Simulation summary

AlSb(110) clean surface, neutral Be atom on Al's site, lateral cell area of 1.61 nm² | RPBE//r2SCAN+rVV10 (remark: r2SCAN+rVV10 missed its lab check; may include the trapping of the dopant's carrier) | segregation energy from the sixth atomic layer to the top atomic layer, negative if favourable: 0.08 eV | E_seg(6→2), negative = favourable: 0.24 eV | E_seg (layer 6 → layer 3), negative if favorable: 0.02 eV | fourth-layer segregation energy, referenced to the sixth layer, negative if favourable: 0.00 eV
InP(110) clean surface, neutral Te atom on P's site, lateral cell area of 1.47 nm² | r2SCAN+rVV10 (remark: this method missed its lab check; may include the trapping of the dopant's carrier) | segregation energy from the sixth atomic layer to the top atomic layer, negative if favourable: -1.38 eV | E_seg(6→2), negative = favourable: -0.57 eV | E_seg (layer 6 → layer 3), negative if favorable: -0.44 eV | fourth-layer segregation energy, referenced to the sixth layer, negative if favourable: -0.21 eV
InSb(110) clean surface, neutral Al atom on In's site, lateral cell area of 1.80 nm² | r2SCAN+rVV10 (remark: this method missed its lab check) | segregation energy from the sixth atomic layer to the top atomic layer, negative if favourable: 0.25 eV | E_seg(6→2), negative = favourable: 0.00 eV | E_seg (layer 6 → layer 3), negative if favorable: -0.01 eV | fourth-layer segregation energy, referenced to the sixth layer, negative if favourable: 0.00 eV
InP(110) clean surface, neutral N atom on P's site, lateral cell area of 1.47 nm² | ωB97M-V//r2SCAN+rVV10 (remark: r2SCAN+rVV10 missed its lab check) | segregation energy from the sixth atomic layer to the top atomic layer, negative if favourable: 0.05 eV | E_seg(6→2), negative = favourable: -0.20 eV | E_seg (layer 6 → layer 3), negative if favorable: 0.10 eV | fourth-layer segregation energy, referenced to the sixth layer, negative if favourable: -0.02 eV
Ge(110)-Cl surface, neutral In atom on Ge's site, lateral cell area of 1.36 nm² | RPBE//r2SCAN+rVV10 (remark: r2SCAN+rVV10 missed its lab check; includes the strain of a crowded layer) | segregation energy from the sixth atomic layer to the top atomic layer, negative if favourable: -0.52 eV | E_seg(6→2), negative = favourable: -0.12 eV | E_seg (layer 6 → layer 3), negative if favorable: -0.08 eV | fourth-layer segregation energy, referenced to the sixth layer, negative if favourable: -0.06 eV | segregation energy, sixth atomic layer to topmost atomic layer, Cl on the receiving site released to the gas as ½ Cl2 (negative if segregation is favoured): 0.28 eV
clean InN(10-10), neutral S atom on N's site, 1.61 nm² cell | r2SCAN+rVV10 (remark: this method missed its lab check; may include the trapping of the dopant's carrier) | segregation energy from the sixth atomic layer to the top atomic layer, negative if favourable: -1.56 eV | E_seg(6→2), negative = favourable: 0.08 eV | E_seg (layer 6 → layer 3), negative if favorable: -0.46 eV | fourth-layer segregation energy, referenced to the sixth layer, negative if favourable: 0.02 eV